Calculated properties

r²SCAN predicts that Ag on Si's site in β-Si3N4 in P63/m (in its lowest form at each charge) (remark: the supercell may bias an open shell's anisotropy; not checked against measurements) has a dΔE_f/dε for (001) in-plane biaxial strain (positive in tension), q = -1, εF = 0 at the VBM of -238 meV/%, a strain sensitivity of the defect formation energy under [100] uniaxial tensile stress, signed minimum over orientations (q = -1, Fermi level at VBM) of -104 meV/% and a formation energy change per unit tensile strain under [100] uniaxial stress, highest value over orientations, q = -1, EF at the valence band maximum of -17 meV/%.
r2SCAN+rVV10 in VASP predicts that Mn_4 cluster on monolayer MoS₂ (lowest total energy among the structures sampled, no cluster-surface reaction) (remark: this method missed its lab check; rests on an intact structure that is metastable against reacting with the surface; its magnetic state differs between methods) has an E_bind per atom, free-atom reference (positive = stable) of 1.78 eV.
r²SCAN gives interstitial Ar in ZnInGaO4 in R3m a nearest-neighbour Ar–O distance, charge state +2 of 2.40 Å and a nearest-neighbour Ar–Zn distance, charge state 0 of 2.34 Å.
HSE06 ΔSCF on r2SCAN geometries gives V(In)-V(P) in InP (indium phosphide) (charge -2, atom: In with 3 P at 2.61 to 2.67 Å and 1 In at 3.15 Å, 2.1 Å from the defect) (remark: such values missed their lab check, which had only other elements; one k-point can split like atoms by about 0.3 eV) an In 3d binding energy shift with respect to the pristine bulk of -0.42 eV.
PBEsol gives zinc- and titanium-codoped wurtzite AlN, with 16.7% and 16.7% of cation sites occupied, respectively ((0001) growth plane, 0% biaxial strain, disorder represented by a single quasi-random Al₃₂Zn₈Ti₈N₄₈ supercell) (remark: not checked against measurements) an a lattice parameter of 3.168 Å and a c lattice parameter of 5.029 Å.
r2SCAN+rVV10 predicts that lone indium atom on a free-standing one-layer 1T-TiS₂ membrane with two S vacancies, one in each face and as near each other as possible (saddle-point geometry for through-sheet diffusion) has a d⊥ from the sheet mid-plane of 1.48 Å, an In Bader charge of 0.59 e, a Hirshfeld moment on In of 0.01 Bohr magnetons, a net spin moment of 3 Bohr magnetons, a closest In–S distance of 2.68 Å and a closest In–Ti distance of 3.01 Å.
TASK on r2SCAN+rVV10 geometries gives a shorted PbTiO₃ FeCAP (P4mm phase, (001) orientation) with SrO-terminated SrRuO₃(001) on both sides (13 cation planes thick, ending in TiO2, cubic perovskite SrRuO3 strained to fit the film, abrupt single-domain model, polarity named as it started) (remark: the same calculation in HSE06 missed its lab check; the film lost most of its polarization as it relaxed; sensitive to spin) a Φn (P pointing away from the interface) of 1.22 eV, an electron barrier Φe at the interface with positive bound polarization charge of 0.63 eV, an EF − EV at the interface that the polarisation points away from of 1.15 eV and a hole Schottky barrier height with polarization pointing toward the interface of 1.74 eV.
LAK on r2SCAN geometries predicts that the metal atom (of those within 4 Å) whose 1s level changes most at an O vacancy (charge +2) in a-In-Ga-O (cation ratio In:Ga = 1:5) (remark: such values missed their lab check; a learned potential made the glass; some sites include a lasting rearrangement of the glass) has a ⁷¹Ga nuclear quadrupole coupling constant C_Q (mean absolute value, 6 sites with Ga in that position) of 22.5 MHz, a ⁷¹Ga nuclear quadrupole coupling constant C_Q (smallest absolute value, 6 sites with Ga in that position) of 10.6 MHz, a highest gallium-71 quadrupolar coupling magnitude C_Q across 6 sites where the atom is gallium of 34.5 MHz and a standard deviation (1σ) of the magnitude of the ⁷¹Ga quadrupolar coupling constant C_Q over 6 sites where that atom is Ga of 8.2 MHz.
LAK + Boltzmann transport with a constant mean free path gives C49 hafnium digermanide (structure optimized with r2SCAN, axes chosen so that b > a > c) (remark: the same calculation in r2SCAN missed its lab check; so anisotropic that a polycrystal's value can lie far from the mean) a 295 K ordinary Hall coeff. (low field, B along a, − for electrons, + for holes) of -26.3 ×10⁻¹⁰ m³/C, an ordinary Hall effect (OHE) coefficient in a weak b-axis magnetic field at 295 K (negative for electrons) of -8.30 ×10⁻¹⁰ m³/C, a weak-field ordinary Hall constant at 295 K for a c-axis field (positive if hole-like) of -27.5 ×10⁻¹⁰ m³/C and an orientationally averaged weak-field ordinary Hall coefficient at 295 K of -20.7 ×10⁻¹⁰ m³/C.
r2SCAN+rVV10//rev-vdW-DF2 predicts that the reaction Al(N(CH3)2)3* + TiI4* → Al(N(CH3)2)3I* + TiI3* on Al-terminated Al3Ti(110) (remark: this method puts whole depositions too far uphill; may include the slab's own magnetism) has a surface reaction energy ΔE, each adsorbate in its own cell of 0.46 eV.
ωB97M-V//ωB97X-D3(BJ) predicts that the gas-phase dissociation Ge(SiMe3)Cl3⁺ → GeCl3 + SiMe3⁺ (remark: not checked against measurements) has an energy change on dissociation at 0 K of 0.39 eV.
HISS predicts that an O vacancy close to the o-Hf₀.₅Zr₀.₅O₂(100)/a-SiO₂ heterointerface (1.8 Å into the amorphous SiO2 from interface 1, total charge 0, reaction: Si-Si + H2 → Si-H + H-Si) (remark: one path at one site in one model; may include a change elsewhere in the stack; not checked against measurements) has an Ea (forward) of 2.50 eV.